First-principles data

## beta-Ga2O3 [C2/m], substitutional fluorine impurity at the oxygen site adjacent to a substitutional calcium impurity at the gallium site, charge +1, spin 1/2, on the O site with 3 Ga at a mean 1.91 Å and the Ga site with 6 O at a mean 2.00 Å, about C1 symmetry, nucleus: Ga with 6 O at 1.94 to 2.08 Å, 4.4 Å from the atom with the most spin
DD-PBE0 on HSE06 geometries results
nuclear quadrupole coupling constant (NQCC) of gallium-69: 12.0 MHz
integrated spin magnetization in the atom's Voronoi volume: 0.000 electrons

## wurtzite GaN [P6_3mc], substitutional scandium impurity at the gallium site adjacent to a substitutional manganese impurity at the gallium site, charge -1, spin 5/2, about Cs symmetry, nucleus: Ga with 4 N at 1.90 to 1.96 Å, 3.19 Å from the atom with the most spin, mean of 2 alike
PBEsol on HSE06 geometries results
nuclear quadrupole coupling constant (NQCC) of gallium-69: -11.9 MHz
integrated spin magnetization in the atom's Voronoi volume: 0.015 electrons